RbAlF₄ (rubidium tetrafluoroaluminate) (space group P4/mbm, tetragonal) was studied in DFT (PBEsol), where its formation energy per atom equals -3.3 eV/atom. BiSb₃Se₃Te₃ (space group Pm, monoclinic) was studied in PBE+D3(BJ), where its formation energy per atom equals -0.2 eV/atom. Zr₆CO (space group P312, trigonal) was studied in SCAN (remark: doubtful: it includes the strain energy of another functional's geometry), where its formation energy per atom equals -1.0 eV/atom. Rb4HCl3 (space group P4/mmm) was studied in DFT (PBE) (remark: doubtful: it includes the strain energy of another functional's geometry), where its formation energy per atom equals -1.5 eV/atom. Within SCAN, SnGe5C6 (space group Cm) (remark: doubtful: it includes the strain energy of another functional's geometry) is found to have a formation energy per atom of 0.5 eV/atom. ordered Mg₀.₇₅Zn₀.₂₅Se (space group P4̄3m, cubic) was studied in PET-OMAD-S (machine-learned potential), where its formation energy per atom equals -1.1 eV/atom. Within MACE-MPA-0+D3(BJ) (machine-learned potential), K₂H₄PN (space group Pm, monoclinic) is found to have a formation energy per atom of -0.4 eV/atom. Within PBE+D3(BJ), a 2D form of HfSeTe (space group P3m1, trigonal) (number of layers: 1) is found to have a formation energy per atom of -1.0 eV/atom. Within rSCAN, Mg4SnGeSi2O12 (space group P1) (remark: doubtful: it includes the strain energy of another functional's geometry) is found to have a formation energy per atom of -2.7 eV/atom. RuCo₂ (space group P3̄m1, trigonal) was studied in DFT (PBE), where its formation energy per atom equals 0.2 eV/atom. ZnAl2O4 spinel (space group Fd-3m) was studied in MS2 (remark: doubtful: it includes the strain energy of another functional's geometry), where its formation energy per atom equals -2.7 eV/atom. In experiments on it, the formation enthalpy is -2071.1 kJ/mol (cubic, 298 K). Within PET-MAD-S 1.6+D3(BJ) (machine-learned potential), Sc₃AlIn₂N₆ (space group Cm, monoclinic) is found to have a formation energy per atom of -1.4 eV/atom.